Simulation summary

Formula; Space group; Theory; Result
Be₆P₃N; P1̄; DFT (r2SCAN); magnetization M 0.0 μ_B/atom
KBa₅Hf₄OsReO₁₈; P2/m; DFT (r2SCAN); atomic volume 14 A^3/atom